When gaseous Li(allyl) (name: (allyl)lithium) is calculated with ωB97M-V without VV10//ωB97X-D3(BJ), the permanent dipole moment (PDM) is 3.70 D.